the aqueous cleavage of the Ge-H bond of GeH(GeH3)2-H (a cluster model of germanium) by HF2⁻ with NH4⁺ (3 further explicit waters, etchant at 1 mol/L, its parts already together, direct path with no adduct) was studied in r2SCAN-D4/SMD//B3LYP-D4 (remark: this method missed its lab check; the change with temperature is unreliable; ωB97M-V's barriers for Ge and SiGe are far above those from measured etch rates), where its log₁₀(k_TST/s⁻¹) per bond (80 °C, [preassociated etchant] = 1 M) equals -6.3.
Within rev-vdW-DF2//r2SCAN+rVV10, the reaction N-H* + HfCl4 → N-HfCl3* + HCl on amorphous Si3N4 with 4.3 NH2 and 4.3 NH per 100 Å² of surface (surface cell area 1.16 nm²) (remark: r2SCAN+rVV10 missed its lab check on barriers; its edge-sharing tetrahedra may be unusually reactive; one patch of a glass that a learned potential made; the slab has a lower form) is found to have an activation energy from the adsorbed state of 0.77 eV and an apparent activation energy relative to the separated reactants of -1.07 eV.
an O vacancy near the interface of amorphous HfO2 on amorphous In2O3 (5.3 Å into the amorphous In2O3 from interface 2, at a site bonded to 4 In) was studied in DFT-HSE06 (remark: one site in one model; shallow levels aren't counted; the defect moves or rebonds away from this site; a lower structure may be missing), where its q for E_VBM ≤ E_F ≤ E_CBM in a-In2O3 equals 2 e.
An O atom (bonded to 1 In and 2 Ga; to 2 In and 1 Ga without the defect; 3.58 Å from the defect) at an O vacancy holding one H (charge -1; as H on metal; the missing O was bonded to 1 In and 2 Ga; nearest metals In at 1.5 Å, Ga at 1.7 Å, Ga at 2.7 Å, Ga at 3.5 Å and In at 3.7 Å) in amorphous ternary oxide containing indium and gallium in a mole ratio of 1 to 1 was studied in DFT-r2SCAN (remark: such values missed their lab check; a learned potential made the glass; metals trap two of the electrons, and in HSE06 such forms are almost never as stable as charge +1), where its ¹⁷O quadrupolar coupling constant C_Q equals 4.01 MHz and its EFG tensor asymmetry equals 0.31.
the 180° domain wall on (21-30) in wurtzite Al0.667Y0.333N (an IDB* with a kink every 2½ cells, whose step moves those kinks, one random arrangement of 216 sites) was studied in PBEsol on r2SCAN+rVV10 geometries (remark: not checked against measurements), where its wall energy equals 200 mJ/m².
Within DFT-r2SCAN, an O atom (bonded to 3 Ga at 1.90 to 1.93 Å) (the higher in coupling of 2 such) in Ga2O3 in the amorphous state (melt-quench model no. 2, without defects) (remark: such values missed their lab check; a learned potential made the glass) is found to have a ¹⁷O quadrupolar coupling constant C_Q of 6.45 MHz and an EFG tensor asymmetry of 0.39.
Within harmonic transition-state theory on RPBE//rev-vdW-DF2, the ligand-elimination step Ru(C2H5)* + H* → Ru* + C2H6* on Ru(0001) (remark: only an estimate, as no saddle converged) is found to have a log10 of the forward rate constant in s⁻¹ at 200 °C, per site at unit coverages of 5.4, a log10 of the forward rate constant in s⁻¹ at 300 °C, per site at unit coverages of 6.9, a log10 of the forward rate constant in s⁻¹ at 400 °C, per site at unit coverages of 7.9 and a base-10 logarithm of the per-site reverse rate constant in s⁻¹ at 300 °C and unit coverages of 9.7.
(Zn, Ge)-codoped w-AlN with Zn on 8.33% and Ge on 8.33% of cation sites (zero external stress, random alloy modelled by one Al40Zn4Ge4N48 SQS, no domain walls) was studied in DFT-PBEsol (remark: not checked against measurements), where its stiffness coefficient C11 equals 361 GPa, its stiffness coefficient C12 equals 132 GPa, its stiffness coefficient C13 equals 104 GPa, its stiffness coefficient C33 equals 349 GPa and its stiffness coefficient C44 equals 103 GPa.